Within r²SCAN, the (20-21) surface of hexagonal FeSr3N3 (P6_3/m) is found to have a surface energy per unit area of 0.84 J m⁻².

Cu5Si (P-62m) was studied in r²SCAN, where its E_ads(H) from r2SCAN equals -0.50 eV and its CH3 adsorption energy (r2SCAN) equals 0.65 eV.

Within r²SCAN, an interstitial Ne atom in monoclinic W2N3 (Cm) is found to have a Ne–host binding energy for a single guest atom of -3.26 eV, a lattice volume expansion due to a single neon interstitial of 7.4 Å^3 and a change in total magnetic moment of the cell on adding one Ne atom of 0.00 μ_B.

Within r²SCAN, rhombohedral Rh9Y4Si5 (R-3m) is found to have a density of 8.05 g/cm^3, an E_hull (compound itself excluded from the hull) of 27 meV per atom, a cohesion energy of 6.00 eV per atom and an electronic density of states at the Fermi level N(EF) of 0.44 per eV per atom.

Ta2Nb3O12 (Pbcn) was studied in r²SCAN, where its shear elastic modulus equals 29 GPa and its modulus of elasticity in tension equals 75 GPa.

monoclinic MoTi3B4 (Pm) was studied in r²SCAN, where its enthalpy of formation equals -0.88 eV per atom.

Within r²SCAN, η-Hf3N2 (R-3m) is found to have a Wulff shape elongation of 1.11, a flatness of the Wulff construction of 1, a proportion of the equilibrium particle surface occupied by the dominant facet type of 91 %, a mean specific surface energy of the Wulff polyhedron of 1.889 J m⁻², an energy of formation for a particle 5 nanometres in size of -1.402 eV per atom and a particle sphericity from the Wulff construction of 0.83.

trigonal MoSc2Ba3O9 (P-3m1) was studied in r²SCAN, where its density equals 5.88 g/cm^3, its E_hull (compound itself excluded from the hull) equals -59 meV per atom and its cohesion energy equals 6.27 eV per atom.

orthorhombic Mo2Ca3O7 (Cmc2_1) was studied in HSE06, where its enthalpy of formation equals -2.52 eV per atom.

tetragonal TiZr3Ba4O12 (P4/mmm) was studied in HSE06, where its theoretical Eg equals 3.33 eV.

Within r2SCAN+rVV10, triclinic MoIn32Hg7Se24 (P1) is found to have a bulk elastic modulus of 35 GPa.

Within r2SCAN+rVV10, rhombohedral Bi3Sb (R-3m) is found to have a bulk elastic modulus of 35 GPa.

orthorhombic AlZr2Si (Amm2) was studied in r²SCAN, where its Wulff shape elongation equals 1, its flatness of the Wulff construction equals 1.1, its proportion of the equilibrium particle surface occupied by the dominant facet type equals 53 %, its mean specific surface energy of the Wulff polyhedron equals 1.899 J m⁻², its energy of formation for a particle 5 nanometres in size equals -0.496 eV per atom and its particle sphericity from the Wulff construction equals 0.93.

Within r2SCAN+U, Mg2Fe2ZrTi(PO4)6 (R3) is found to have a theoretical Eg^dir of 2.92 eV and a theoretical Eg (with SOC) of 2.92 eV.

Within r²SCAN, rhombohedral ordered Mg0.5Cd0.5O (R-3m) is found to have an electronic contribution to the dielectric constant from r2SCAN of 4.18.

Within r²SCAN, orthorhombic ZnLa3Si3 (Cmcm) is found to have an enthalpy of formation of -0.65 eV per atom.